adsorbed B atom on the Cu(110) surface, 1.8 × 10¹⁴ B atoms/cm², lowest-energy position by rev-vdW-DF2 -> z(B) − z(top atoms of clean surface) 0.60 Å, distance from the boron atom to its nearest copper neighbor 2.01 Å, Bader charge on B -0.20 e
B at the transition state for diffusion into the Si-terminated tetragonal WSi2(112) surface, B areal density 1.2 nm⁻², path endpoints: lowest-energy subsurface sites ≤ 2.15 Å and 2.15–4.3 Å deep by rev-vdW-DF2 (remark: the saddle leads to a state with a displaced host atom) -> z(B) − z(top atoms of clean surface) -1.30 Å, distance from the boron atom to its nearest silicon neighbor 1.92 Å, distance from the boron atom to its nearest tungsten neighbor 2.39 Å, Bader charge on B -1.62 e